Calculations on KPuCl6 [C2/m, No. 12] with r2SCAN+rVV10 yield an enthalpy of formation of -1.91 eV per atom.